* Al2SbAs (#115): DFT-LDA CBM effective mass 0.14 m_e
* SnGeSi2O8 (#44), +1.5% [010] uniaxial strain, lateral dimensions fixed: GGA-PBEsol CBM effective mass 0.29 m_e
* InAlN2 (#156), +2.25% uniaxial strain parallel to [1-100]: PBE+D3(BJ) CBM effective mass 0.15 m_e
* ScCu2InO4 (#10): GGA-PBE CBM effective mass 0.65 m_e
* Hg2Mg3S4Se (R3m), +2% biaxial strain in the (0001) plane: GGA-PBEsol (remark: doubtful: the gap is so narrow that the bands may be inverted) CBM effective mass 0.07 m_e
* K2CdSiSe4 (#82): WC CBM effective mass 0.27 m_e
* CsAu3O2 (#164), -2.25% biaxial strain parallel to (10-10): PBE+D3 (remark: doubtful) CBM effective mass 1.79 m_e
* ZrTi3O8 (#65): GGA-PBE (remark: doubtful) CBM effective mass 1.04 m_e
* CsLiO (#194): optB88-vdW CBM effective mass 0.49 m_e
* K3MoBr6 (#225): r²SCAN (remark: doubtful) CBM effective mass 1.71 m_e
* In7GaTe4Se4 (Pm): r²SCAN+D3(BJ) CBM effective mass 0.11 m_e
* Rb4LiF5 (R-3m): WC CBM effective mass 0.49 m_e
* In5AlN6 (#157): r²SCAN+D3(BJ)-ATM CBM effective mass 0.08 m_e
* Ge5SiP6, two-dimensional crystal: GGA-PBEsol CBM effective mass 0.26 m_e
* SnZnSeTe (#160): PBE+D3(BJ) CBM effective mass 0.33 m_e
* La4Zr3O12 (R-3), -0.5% biaxial strain in the (0001) plane: GGA-PBEsol CBM effective mass 1.36 m_e